{"formula": "cubic Mg2NiCu", "sg": "Fm-3m", "xc": "LDA", "volume [Å³/atom]": 13.6}
{"formula": "tetragonal YScRh2Te2", "sg": "P-4m2", "xc": "PBEsol", "hole mass (harmonic mean over directions) [m_e]": 0.185}
{"formula": "trigonal K2AlF6", "sg": "P-3m1", "case": "at a pressure of 10 GPa", "xc": "SevenNet-0 (machine-learned potential)", "volume [Å³/atom]": 12.1}
{"formula": "MnCo2Bi3S6", "sg": "C2/m", "xc": "r2SCAN", "magnetic moment [μB/atom]": 0.32}
{"formula": "trigonal Hf3SSeTe4", "sg": "P3m1", "case": "at a pressure of 6 GPa", "xc": "rev-vdW-DF2", "density of states within about 0.2 eV of the Fermi level [states/eV per atom]": 0.301}
{"formula": "trigonal Rb2PtC6N6", "sg": "P-31m", "xc": "PBEsol", "elastic Debye temperature [K]": 165.6}
{"formula": "monoclinic CaGa4O7", "sg": "C2/c", "case": "uniaxially strained by +1.5% along [010], zero transverse strain", "xc": "DD-r²SCANH", "theoretical band gap [eV]": 5.81}
{"formula": "orthorhombic Au4Cu3", "sg": "Immm", "xc": "SevenNet-l3i5 (machine-learned potential)", "remark": "without LO-TO splitting", "highest zone-center phonon [cm-1]": 168}
{"formula": "EuFCl", "sg": "P4/nmm", "case": "+2% uniaxial strain along [001], other dimensions held", "xc": "HSE06", "largest spin moment on one atom [μB]": 6.727}
{"formula": "triclinic C4H20Cl6Ir2O6", "sg": "P-1", "case": "ε_[100] = -1.5%, uniaxial", "xc": "rVV10", "energy relative to the unstrained cell [meV/atom]": 0.228, "uniaxial stress, positive in tension [GPa]": -0.420}
{"formula": "cubic dicesium cerium hexachloride", "sg": "Fm-3m", "xc": "r2SCAN", "formation energy [eV/atom]": -2.36, "observed": "Cs2CeCl6 (phase not stated): formation enthalpy -1974.1 kJ/mol (298 K)"}
{"formula": "tetragonal ordered NbCoSi0.5Ge0.5", "sg": "P-4m2", "case": "ε_[001] = -1.2%, uniaxial", "xc": "MACE-MPA-0 (machine-learned potential)", "energy relative to the unstrained cell [meV/atom]": 1.433, "uniaxial stress, positive in tension [GPa]": -2.462}
{"formula": "hexagonal Pd3InSn2", "sg": "P-6m2", "case": "at a pressure of 2 GPa", "xc": "r2SCAN", "lattice constant a [Å]": 5.589, "lattice constant c [Å]": 4.471, "density [g/cm³]": 9.220, "mean distance to the nearest neighbour [Å]": 2.762, "shortest distance from Sn to its first shell of neighbours [Å]": 2.754, "longest distance from Sn to its first shell of neighbours [Å]": 2.795}
{"formula": "Hf8FeCoZn2", "sg": "I4/mmm", "xc": "r2SCAN", "bulk modulus [GPa]": 124}
{"formula": "EuNiSn3", "sg": "I4mm", "xc": "r2SCAN", "magnetic moment [μB/atom]": 1.38}
{"formula": "L12 Pd3Sn", "sg": "Pm-3m", "xc": "vdW-DF-C09", "formation energy [eV/atom]": -0.51}